At the GGA-PBEsol level, a 5-atom Mo cluster on Si(111), with one CH3 on each top Si atom (lowest form found, unreacted with the surface) (remark: the same calculation in r2SCAN+rVV10 missed its lab check; rests on an intact structure that is metastable against reacting with the surface) shows an energy per atom relative to the bulk metal of 3.46 eV, a binding energy per atom against free atoms (positive if bound) of 3.66 eV and an energy to split into adsorbed clusters of 3 and 2 atoms of 4.97 eV.